With DFT (r2SCAN), we obtain for InAlBi2 [I-42d] an a-axis lattice constant of 6.580 Å and a unit-cell parameter c of 13.02 Å. Calculations on TiHfN [C2/m] with DFT (r2SCAN) yield an a-axis lattice constant of 11.09 Å, a b-axis length of 3.133 Å and a unit-cell parameter c of 5.334 Å. Measurements on LaH3O3 (P63/m) find a = 6.523, c = 3.855 Å (hexagonal) and a density of 4.45 g/cm³ (hexagonal). Calculations on hexagonal LaH3O3 with hybrid DFT (HSE06) yield an a-axis lattice constant of 6.579 Å, a unit-cell parameter c of 3.831 Å, a mass per unit volume of 4.392 g/cm³, a ⟨d_NN⟩ of 1.188 Å and a minimum interatomic distance of 0.959 Å. Calculations on HfSn2Se6 [P-31m] with HSE06+D3 yield an a-axis lattice constant of 6.588 Å, a unit-cell parameter c of 6.417 Å, a mass per unit volume of 6.125 g/cm³, a ⟨d_NN⟩ of 2.692 Å and an average layer spacing d_avg of 6.417 Å. Calculations on Ru_Si in tribarium silicate [I4/mcm] (sublattice concentration 1/4) with hybrid DFT (HSE06) yield an a-axis lattice constant of 7.269 Å, a unit-cell parameter c of 11.58 Å, an avg. dopant–NN distance (4 neighbors) of 1.865 Å and a ΔV_atom/V_atom of 2.045 %. With DFT (r2SCAN), we obtain for P substituting for S in BeCu2SnS4 [I-42m] (1 in 16) an a-axis lattice constant of 5.225 Å, a unit-cell parameter c of 10.76 Å, an avg. dopant–NN distance (4 neighbors) of 2.262 Å and a ΔV_atom/V_atom of 0.228 %. With DFT (r2SCAN), we obtain for In6Co [P4/mmm] an a-axis lattice constant of 4.467 Å and a unit-cell parameter c of 8.105 Å. With DFT (PBEsol), we obtain for Ir substituting for Hf (13-fold site) in Hf5Te4 [I4/m] (1 in 15) an a-axis lattice constant of 10.57 Å, a unit-cell parameter c of 3.752 Å, an avg. dopant–NN distance (13 neighbors) of 3.204 Å and a ΔV_atom/V_atom of -0.145 %. Calculations on P substituting for S in Pd3S [Cmcm] (1 in 8) with DFT (r2SCAN) yield an a-axis lattice constant of 7.348 Å, a b-axis length of 5.361 Å, a unit-cell parameter c of 6.397 Å, an avg. dopant–NN distance (6 neighbors) of 2.312 Å and a ΔV_atom/V_atom of -0.180 %. With DFT (r2SCAN), we obtain for Sr_Ca in Al4Pd3Ca2Ge [P-4m2] (sublattice concentration 1/8) an a-axis lattice constant of 4.248 Å, a unit-cell parameter c of 10.63 Å, an avg. dopant–NN distance (16 neighbors) of 3.349 Å and a ΔV_atom/V_atom of 0.735 %. With DFT (r2SCAN), we obtain for Ag_Ir in IrFe7 [P4/mmm] (sublattice concentration 1/4) an a-axis lattice constant of 4.108 Å, a unit-cell parameter c of 5.821 Å, an avg. dopant–NN distance (8 neighbors) of 2.580 Å and a ΔV_atom/V_atom of 0.601 %. With DFT (r2SCAN), we obtain for Ni4PtIr3Si8 [Pm] an a-axis lattice constant of 5.354 Å, a b-axis length of 3.387 Å and a unit-cell parameter c of 11.68 Å.